r2SCAN gives an O atom (bonded to 2 In and 2 Zn; to 1 In and 2 Zn without the defect; 3.79 Å from the defect) at an O vacancy holding one H (charge +1; as H on metal; the missing O was bonded to 2 Ga and 1 Zn; nearest metals Ga at 1.7 Å, Zn at 1.8 Å, Ga at 2.1 Å, Zn at 3.6 Å and In at 3.6 Å) in amorphous InGaZnO4 (cooled at 3 K/ps) (remark: not checked against measurements; a learned potential made the glass; includes a lasting rearrangement of the glass; without the cell's charged background, about 0.2 eV higher per unit of positive charge; with the core hole its sign may differ) an initial-state chemical shift of the O 1s binding energy from its mean in the defect-free film of -0.16 eV and an O 1s binding energy shift in the initial-state approximation, relative to the same atom without the defect of 0.19 eV.